{"formula": "Al(N(CH₃)₂)F₂ on the Al/Ni-terminated NiAl(110) surface", "xc": "rev-vdW-DF2", "remark": "this method missed its lab check", "ΔE_ads (negative for stable adsorption) [eV]": -2.29, "ΔE_form, energy zero set by solid Al and CH₄, NH₃, HF and H₂ gases [eV]": -3.28}
{"formula": "GeCl₄ + SiHCl₃ → GeCl₃SiCl₃ + HCl (silylation, gas phase)", "xc": "PBE0-D3(BJ)//ωB97X-D3(BJ)", "remark": "not checked against measurements", "enthalpy of activation at 298 K (singlet pathway, from separated reactants) [kJ/mol]": 239.7}
{"formula": "monoclinic HfO₂(-111) hydroxylated to 2.3 bridged and 2.3 terminal OH groups/nm²", "case": "C atom (in C6H16HfN2; bonded to 3 H and N; C-N 1.47 Å) of the adsorbed product of the step O-H* + O-Hf(NEtMe)3* → (O)2Hf(NEtMe)2* + HNEtMe (earlier: Hf(NEtMe)4 binds at O-H and loses NEtMe as HNEtMe), adsorbed at an areal density of 0.76/nm²", "xc": "PBEsol ΔSCF on r2SCAN+rVV10 geometries", "remark": "its lab check passed, but had no case like this; the product may have lower forms", "C 1s binding energy (referenced to the vacuum level of the adsorbate-free surface, calibrated to one measured line) [eV]": 289.74}
{"formula": "amorphous indium zinc oxide with an atomic In:Zn ratio of 2:1", "case": "In atom (neighbours O at 2.15, 2.15, 2.22, 2.33 and 2.44 Å; H at 1.91 Å; nearest metal Zn at 3.16 Å; 1.91 Å from the defect) at interstitial H (charge -1; as H on metal; nearest metals In at 1.9 Å, In at 2.1 Å, In at 3.6 Å, In at 3.7 Å and In at 3.8 Å)", "xc": "r2SCAN ΔSCF", "remark": "not checked against measurements; a learned potential made the glass; usually not the lowest form at this charge; without the cell's charged background, about 0.2 eV higher per unit of positive charge", "In 3d core-level binding energy shift relative to the In average in the defect-free film [eV]": 0.01}